Calculated properties

a shorted capacitor of polar (Pca21) HfO2 (001) between W(110) electrodes, 6 cation planes thick, bcc W strained to fit the film, abrupt single-domain model, polarization counted from cubic fluorite by r2SCAN+rVV10 (remark: this method missed its lab check; the film is so thin that its interfaces distort its middle; includes any change in the interface's bonding) => electron barrier change ΔΦn upon polarization switching (away from the electrode minus toward it) -0.26 eV, change in electron Schottky barrier height on polarization reversal, scaled to a thick film (P away from minus toward the electrode) -0.24 eV, effective electrode screening length (λ_eff) -0.019 Å
a shorted capacitor of polar (Pca21) Hf0.5Zr0.5O2 (001) between W(110) electrodes, 8 cation planes thick, ordered alloy, bcc W strained to fit the film, abrupt single-domain model, polarization counted from cubic fluorite, with 1/2 O added for each outermost cation at its top interface, at the bottom electrode by TASK on r2SCAN+rVV10 geometries (remark: the same calculation in r2SCAN+rVV10 missed its lab check; includes any change in the interface's bonding) => electron barrier change ΔΦn upon polarization switching (away from the electrode minus toward it) -0.42 eV